First-principles data

Crystal  Space group  Case  Functional  Remark  Result
α-MoSi2  I4/mmm  Sb on Mo's site  RPBE  not checked against measurements  lowest principal elastic dipole moment (positive sign: defect expands the lattice) 18.1 eV; middle principal value of the elastic dipole tensor P_ij (positive = expands the crystal) 21.9 eV; P_1 (elastic dipole principal values ordered P_1 ≥ P_2 ≥ P_3, positive for dilatation of the crystal) 21.9 eV
the gas-phase dissociative electron attachment e⁻ + VCl3(NMe2) → VCl2(NMe2)⁻ + Cl  -  -  r2SCAN-D4//ωB97X-D3(BJ)  not checked against measurements  thermodynamic threshold energy at 0 K 2.18 eV
PF2_ads on platinum (111)  -  -  RPBE//rev-vdW-DF2  the same calculation in rev-vdW-DF2 missed its lab check  formation energy E_f with respect to gaseous HF, PH3 and H2 -2.04 eV
Ir_Nb in a-Ni60Nb40  -  mean across local environments, one per site  r²SCAN  not checked against measurements; a learned potential made the glass; only 2 sites gave a value  substitutional formation energy referenced to bulk Ir and bulk Nb -0.53 eV